Computed values

Crystal, Functional, Remark, Barrier height from the separately adsorbed reactants [eV]
RuF5 + H → RuF4 + HF reaction with all species adsorbed on Ru(0001), r2SCAN+rVV10//rev-vdW-DF2, "the same calculation in rev-vdW-DF2 missed its lab check; probably too high; only an estimate, as no saddle converged", 1.50
the reaction cyclo[C(CH)CHCHCHCHCH]* + O* → cyclo[C(C)CHCHCHCHCH]* + OH* on Mo(110), rev-vdW-DF2, this method missed its lab check, 1.31